First-principles data

When holes in Ca4GeN4 (P21/c) is calculated with r²SCAN with spin–orbit coupling, the highest power factor over relaxation time (300 K) is 5.8 ×10¹⁰ W/(m K² s), the highest power factor over relaxation time (600 K) is 7.6 ×10¹⁰ W/(m K² s) and the highest power factor over relaxation time (900 K) is 8.3 ×10¹⁰ W/(m K² s). When conduction electrons in HgCd₃Se₄ (P4̄3m) is calculated with HSE06 with spin–orbit coupling, the Seebeck coefficient at 600 K (doping 1e+18 per cm³) is -276 μV/K and the Seebeck coefficient at 600 K (doping 1e+19 per cm³) is -113 μV/K. When BaZn₂(BO₃)₂ (P1̄) is calculated with r²SCAN, the isochoric specific heat at 298 K is 0.483 J/(g K). We ran r²SCAN on LaNb₇O₁₉ (P321) and found that its largest Pockels coefficient is 3.13 pm/V, its largest n3r is 43.9 pm/V and its largest n3r over the permittivity along the field is 0.72 pm/V.